Computed values

According to r²SCAN on HSE06 geometries, aluminum-site titanium in wurtzite aluminum nitride (charge -1, spin 1, about C3v symmetry, nucleus: N with 3 Al at 1.84 Å and 1 Ti at 2.22 Å, 2.22 Å from the atom with the most spin) has a quadrupole coupling eQVzz/h of ¹⁴N of -0.13 MHz and a net spin on the atom (in its Voronoi cell) of 0.047 electrons.
According to r²SCAN on HSE06 geometries, boron-site carbon paired with boron-site magnesium in h-boron nitride (P6_3/mmc, no. 194) (at the measured lattice, charge +1, spin 1/2, about C1 symmetry, nucleus: N with 2 B at 1.40 to 1.41 Å and 1 Mg at 1.94 Å, 2.66 Å from the atom with the most spin) has a quadrupole coupling eQVzz/h of ¹⁴N of -1.28 MHz and a net spin on the atom (in its Voronoi cell) of 0.278 electrons.
According to r²SCAN on HSE06 geometries, a molybdenum interstitial in wurtzite gallium(III) nitride (P6_3mc, no. 186) (charge +3, spin 3/2, about Cs symmetry, nucleus: N with 4 Ga at 2.02 to 2.07 Å and 1 Mo at 2.19 Å, 2.19 Å from the atom with the most spin, mean of 2 alike) has a quadrupole coupling eQVzz/h of ¹⁴N of -0.40 MHz and a net spin on the atom (in its Voronoi cell) of 0.111 electrons.